{"compound": "B1 Pd6 Y2", "space_group": "Fm3̄m", "system": "Pd(Y) (q = 0), 36-atom cell", "method": "r2SCAN", "density of states within about 0.4 eV of the Fermi level [states/eV per atom]": 0.386}
{"compound": "Mo6 Ta1 W5", "space_group": "Immm", "system": "(001)-oriented surface, 6.7 Å film", "method": "HSE06", "density of states within about 0.2 eV of the Fermi level [states/eV per atom]": 0.644}
{"compound": "Mg1 Sn5 Te6", "space_group": "C2/m", "system": "(010)-oriented surface, 19.8 Å film", "method": "rVV10", "calculated band gap [eV]": 0.29}
{"compound": "cesium strontium fluoride", "space_group": "P4/mbm", "system": "V(F) (q = 0) (4-fold site), 40-atom cell", "method": "r2SCAN", "net spin moment of the cell [μB]": 1, "largest spin moment on one atom [μB]": 0.029}
{"compound": "Hf2CuGe", "space_group": "P21/m", "system": "(010) surface, 7.5 Å film", "method": "r2SCAN", "mean distance to the nearest neighbour [Å]": 2.532, "distance between the film's outermost nuclei [Å]": 6.003, "shortest distance between two atoms [Å]": 2.414}
{"compound": "LaAg5", "space_group": "P6/mmm", "system": "Pt substituting for Ag (6-fold site), 1 in 30", "method": "PBEsol", "remark": "doubtful", "substitution energy [eV]": -1.03}
{"compound": "Ga4AlP2Sb3", "space_group": "R3m", "system": "Zn substituting for Ga (site 3 of 4), 1 in 16", "method": "r2SCAN", "substitution energy [eV]": 0.14}
{"compound": "Mo1 Ta1 Te4", "space_group": "Pmn2₁", "system": "2D sheet, 2 layers", "method": "MS-PBEl", "density of states within about 0.2 eV of the Fermi level [states/eV per atom]": 0.431}